First-principles data

crystal	symmetry	case	theory	remark	result
m-hafnium dioxide	-	N at an interstitial site, in its lowest form at each charge	DD-r2SCAN	the supercell may bias an open shell's anisotropy; not checked against measurements	P<sub>min</sub> (q = +2, E<sub>F</sub> at VBM), lowest principal value of the elastic dipole tensor P<sub>ij</sub> (P > 0 for expansion) 2.5 eV; intermediate principal value of the elastic dipole tensor (positive = expansive) for charge state +2, Fermi level at the VBM 6.5 eV; highest principal component of the elastic dipole tensor, P<sub>max</sub> (charge state +2, Fermi level at the valence band maximum, positive for expansion of the host) 12.0 eV
α-quartz silicon dioxide	-	vanadium at an interstitial site, in the lowest form on its migration path	HSE	the supercell may bias an open shell's anisotropy; not checked against measurements	P<sub>min</sub> (q = +2, E<sub>F</sub> at VBM), lowest principal value of the elastic dipole tensor P<sub>ij</sub> (P > 0 for expansion) -2.2 eV; intermediate principal value of the elastic dipole tensor (positive = expansive) for charge state +2, Fermi level at the VBM -0.2 eV; highest principal component of the elastic dipole tensor, P<sub>max</sub> (charge state +2, Fermi level at the valence band maximum, positive for expansion of the host) 4.5 eV
beta-gallia	-	Os-on-Ga substitution, in its lowest form at each charge	r²SCAN	the supercell may bias an open shell's anisotropy; not checked against measurements	P<sub>min</sub> (q = +1, E<sub>F</sub> at VBM), lowest principal value of the elastic dipole tensor P<sub>ij</sub> (P > 0 for expansion) 2.1 eV; intermediate principal value of the elastic dipole tensor (positive = expansive) for charge state +1, Fermi level at the VBM 3.9 eV; highest principal component of the elastic dipole tensor, P<sub>max</sub> (charge state +1, Fermi level at the valence band maximum, positive for expansion of the host) 6.8 eV
diamond cubic silicon	Fd-3m	Zn substitutional neighboring an As substitutional, in its lowest form at each charge	DD-r2SCAN	the spin is unsure	P<sub>min</sub> (q = +1, E<sub>F</sub> at VBM), lowest principal value of the elastic dipole tensor P<sub>ij</sub> (P > 0 for expansion) 0.4 eV; intermediate principal value of the elastic dipole tensor (positive = expansive) for charge state +1, Fermi level at the VBM 0.4 eV; highest principal component of the elastic dipole tensor, P<sub>max</sub> (charge state +1, Fermi level at the valence band maximum, positive for expansion of the host) 7.9 eV
4H-SiC	P63mc	As on Si's site next to O on C's site, in its lowest form at each charge	HSE	not checked against measurements	P<sub>min</sub> (q = +1, E<sub>F</sub> at VBM), lowest principal value of the elastic dipole tensor P<sub>ij</sub> (P > 0 for expansion) -3.9 eV; intermediate principal value of the elastic dipole tensor (positive = expansive) for charge state +1, Fermi level at the VBM 1.0 eV; highest principal component of the elastic dipole tensor, P<sub>max</sub> (charge state +1, Fermi level at the valence band maximum, positive for expansion of the host) 19.8 eV
wurtzite GaN	P63mc	P on N's site, in its lowest form at each charge	DD-r2SCAN	not checked against measurements	lowest principal value of the force dipole tensor at defect charge q = 0 (positive when it dilates the crystal) 18.3 eV; median of the three elastic dipole tensor eigenvalues for the defect with charge 0 (positive when the crystal tends to expand) 18.3 eV; maximum eigenvalue of the elastic dipole tensor P<sub>ij</sub> for q = 0 (positive = expansive) 19.4 eV